First-principles data

Cd5Te4S [R3m] was studied in AMSET without the carriers' screening of phonons (r2SCAN's bands fitted to HSE06's, with spin-orbit coupling), where its relative contribution of polar optical phonons to electron scattering in the pure crystal at 600 K equals 96 %, its n-type power factor anisotropy at 600 K (AMSET, best-axis peak over worst-axis value at the same doping) equals 1.2, its AMSET power factor at 600 K and optimal electron doping along the most favourable axis equals 3.4 μW/(cm K²), its electrical conductivity σ calculated with AMSET for 10¹⁹ cm⁻³ electron doping at 600 K equals 142 S/cm and its AMSET carrier mobility at an n-type doping level of 10¹⁹ cm⁻³ and T = 600 K equals 89 cm2/V·s.
Within AMSET without the carriers' screening of phonons (r2SCAN's bands fitted to HSE06's, with spin-orbit coupling), wurtz-stannite Ag2CdSnS4 is found to have a relative contribution of polar optical phonons to electron scattering in the pure crystal at 600 K of 93 %, an n-type power factor anisotropy at 600 K (AMSET, best-axis peak over worst-axis value at the same doping) of 1.1, an AMSET power factor at 600 K and optimal electron doping along the most favourable axis of 4.2 μW/(cm K²), an electrical conductivity σ calculated with AMSET for 10¹⁹ cm⁻³ electron doping at 600 K of 120 S/cm and an AMSET carrier mobility at an n-type doping level of 10¹⁹ cm⁻³ and T = 600 K of 75 cm2/V·s.
Within AMSET without the carriers' screening of phonons (r2SCAN's bands fitted to HSE06's, with spin-orbit coupling), WFeSi [F-43m] is found to have a relative contribution of polar optical phonons to electron scattering in the pure crystal at 600 K of 98 %, an n-type power factor anisotropy at 600 K (AMSET, best-axis peak over worst-axis value at the same doping) of 1.0, an AMSET power factor at 600 K and optimal electron doping along the most favourable axis of 52.3 μW/(cm K²), an electrical conductivity σ calculated with AMSET for 10¹⁹ cm⁻³ electron doping at 600 K of 587 S/cm and an AMSET carrier mobility at an n-type doping level of 10¹⁹ cm⁻³ and T = 600 K of 366 cm2/V·s.
MgHg2CdS4 [I-42m, #121] was studied in AMSET without the carriers' screening of phonons (r2SCAN's bands fitted to HSE06's, with spin-orbit coupling), where its relative contribution of polar optical phonons to electron scattering in the pure crystal at 600 K equals 96 %, its n-type power factor anisotropy at 600 K (AMSET, best-axis peak over worst-axis value at the same doping) equals 1.1, its AMSET power factor at 600 K and optimal electron doping along the most favourable axis equals 2.6 μW/(cm K²), its electrical conductivity σ calculated with AMSET for 10¹⁹ cm⁻³ electron doping at 600 K equals 78 S/cm and its AMSET carrier mobility at an n-type doping level of 10¹⁹ cm⁻³ and T = 600 K equals 49 cm2/V·s.
Within AMSET without the carriers' screening of phonons (r2SCAN's bands fitted to HSE06's, with spin-orbit coupling), CaMgS2 [R-3m, #166] is found to have a relative contribution of polar optical phonons to electron scattering in the pure crystal at 600 K of 98 %, an n-type power factor anisotropy at 600 K (AMSET, best-axis peak over worst-axis value at the same doping) of 1.1, an AMSET power factor at 600 K and optimal electron doping along the most favourable axis of 8.4 μW/(cm K²), an electrical conductivity σ calculated with AMSET for 10¹⁹ cm⁻³ electron doping at 600 K of 22 S/cm and an AMSET carrier mobility at an n-type doping level of 10¹⁹ cm⁻³ and T = 600 K of 13 cm2/V·s.
Ta2Pd3Se8 [Pbam, #55] was studied in AMSET without the carriers' screening of phonons (r2SCAN's bands fitted to HSE06's, with spin-orbit coupling), where its relative contribution of polar optical phonons to electron scattering in the pure crystal at 600 K equals 91 %, its n-type power factor anisotropy at 600 K (AMSET, best-axis peak over worst-axis value at the same doping) equals 4.0, its AMSET power factor at 600 K and optimal electron doping along the most favourable axis equals 47.6 μW/(cm K²), its electrical conductivity σ calculated with AMSET for 10¹⁹ cm⁻³ electron doping at 600 K equals 71 S/cm and its AMSET carrier mobility at an n-type doping level of 10¹⁹ cm⁻³ and T = 600 K equals 44 cm2/V·s.
arsenopyrite-type FeAsTe was studied in AMSET without the carriers' screening of phonons (r2SCAN's bands fitted to HSE06's, with spin-orbit coupling), where its relative contribution of polar optical phonons to electron scattering in the pure crystal at 600 K equals 81 %, its n-type power factor anisotropy at 600 K (AMSET, best-axis peak over worst-axis value at the same doping) equals 4.4, its AMSET power factor at 600 K and optimal electron doping along the most favourable axis equals 141.0 μW/(cm K²), its electrical conductivity σ calculated with AMSET for 10¹⁹ cm⁻³ electron doping at 600 K equals 23 S/cm and its AMSET carrier mobility at an n-type doping level of 10¹⁹ cm⁻³ and T = 600 K equals 14 cm2/V·s.
Within AMSET without the carriers' screening of phonons (r2SCAN's bands fitted to HSE06's, with spin-orbit coupling), Mg2HgS3 [Fdd2, #43] is found to have a relative contribution of polar optical phonons to electron scattering in the pure crystal at 600 K of 96 %, an n-type power factor anisotropy at 600 K (AMSET, best-axis peak over worst-axis value at the same doping) of 1.2, an AMSET power factor at 600 K and optimal electron doping along the most favourable axis of 2.7 μW/(cm K²), an electrical conductivity σ calculated with AMSET for 10¹⁹ cm⁻³ electron doping at 600 K of 41 S/cm and an AMSET carrier mobility at an n-type doping level of 10¹⁹ cm⁻³ and T = 600 K of 25 cm2/V·s.